Computed values

We ran r2SCAN meta-GGA on tetragonal Sr₂Zn₄In₃Ga [P4̄m2] and found that its V/N is 23.1 Å^3/atom.
We ran r2SCAN meta-GGA on cubic Ti₃Cu₃C [Fd3̄m] and found that its V/N is 12.7 Å^3/atom.
When tetragonal Sr₂Pt₄AgZn₃ [P4̄m2] is calculated with r2SCAN meta-GGA, the V/N is 19.8 Å^3/atom.
When trigonal PaV(PO₄)₂ [P3̄m1] is calculated with r2SCAN+U, the V/N is 12.7 Å^3/atom.
When tetragonal Ag₂GaSnSe₄ [I4̄] is calculated with r2SCAN+rVV10, the V/N is 27.0 Å^3/atom.
When tetragonal SrCaPd₅Ge₂ [P4/mmm] is calculated with r2SCAN meta-GGA, the V/N is 18.8 Å^3/atom.
When rhombohedral Zr₈C₃ON₃ [R3̄m] is calculated with r2SCAN meta-GGA, the V/N is 13.3 Å^3/atom.
We ran r2SCAN meta-GGA on tetragonal Y₂FeIrSi₂ [P4̄m2] and found that its V/N is 18.4 Å^3/atom.
When tetragonal YPt₄Au₈ [I4/mmm] is calculated with r2SCAN meta-GGA, the V/N is 18.4 Å^3/atom.
When Lu6Co2Ga [Immm] is calculated with r2SCAN meta-GGA, the V/N is 22.1 Å^3/atom.
When orthorhombic Y₂Mg₃Au₉ [C222] is calculated with r2SCAN meta-GGA, the V/N is 19.1 Å^3/atom.
We ran r2SCAN meta-GGA on tetragonal Hf₂Rh₂In [P4/mbm] and found that its V/N is 18.3 Å^3/atom.